{"formula": "gas-phase dissociation Nb(O)Me3 → NbMe3 + O", "xc": "PBE0-D3(BJ)//ωB97X-D3(BJ)", "remark": "not checked against measurements", "dissociation energy at 0 K [eV]": 7.85}